Compound	Space group	Method	Result
Bi8La10O27	P1, triclinic	r2SCAN meta-GGA	highest piezoelectric coupling k² for thickness-longitudinal vibration 1.44 %; maximum longitudinal piezoelectric strain coefficient 4.5 pC/N; piezoelectric coefficient e33 along the direction of its maximum 0.44 C/m²; largest transverse piezoelectric stress coefficient e31,f of a film clamped in plane 0.15 C/m²; maximum longitudinal piezoelectric voltage coefficient 31.9 mV m/N; maximum energy harvesting figure of merit e31,f²/ε 0.2 GPa
Na4CoO3	Cc	r2SCAN+U, with HSE06's ε∞	highest piezoelectric coupling k² for thickness-longitudinal vibration 9.1 %; maximum longitudinal piezoelectric voltage coefficient 145.8 mV m/N; maximum energy harvesting figure of merit e31,f²/ε 4.5 GPa; largest squared coupling factor of the thickness-shear mode 5.7 %
B3 BeS	-	r2SCAN meta-GGA	highest piezoelectric coupling k² for thickness-longitudinal vibration 0.6 %; maximum longitudinal piezoelectric strain coefficient 1.6 pC/N; piezoelectric coefficient e33 along the direction of its maximum 0.28 C/m²; largest transverse piezoelectric stress coefficient e31,f of a film clamped in plane 0.24 C/m²; maximum longitudinal piezoelectric voltage coefficient 25.0 mV m/N; maximum energy harvesting figure of merit e31,f²/ε 0.9 GPa